DFT results

## hexagonal Co₃TbB₂ [No. 191]
DFT (r2SCAN) results
interband ε2 (3 eV): 12
interband ε2 (5 eV): 9.5

## rhombohedral InAg₂Ba [No. 166]
DFT (r2SCAN) results
interband ε2 (0.5 eV): 51
interband ε2 (0.75 eV): 31
interband ε2 (1 eV): 22
interband ε2 (1.25 eV): 15
interband ε2 (1.5 eV): 13
interband ε2 (2 eV): 9.0

## monoclinic Mo₂Er₂C₃ [No. 12]
DFT (r2SCAN) results
interband ε2 (3 eV): 13
interband ε2 (5 eV): 8.7

## trigonal SnNbHfB [No. 164]
DFT (r2SCAN) results
interband ε2 (0.5 eV): 51
interband ε2 (0.75 eV): 36
interband ε2 (1 eV): 25
interband ε2 (1.25 eV): 21
interband ε2 (1.5 eV): 19
interband ε2 (2 eV): 19